DFT results

Formula	Symmetry	Functional	Result
La4CeN5	I4	r2SCAN	volume-specific absorption cross-section σ_abs/V of a small sphere in H₂O (400–700 nm) 10 μm²/μm³; volume-specific absorption cross-section σ_abs/V of a small sphere in H₂O (700–1350 nm) 11 μm²/μm³
Ca3ScTe4	Cmmm, #65	r²SCAN+rVV10	absolute value of the spin moment μS at the Sc site (SOC included) 0.24 Bohr magnetons; net spin magnetic moment including spin–orbit interaction 0.41 μB per formula unit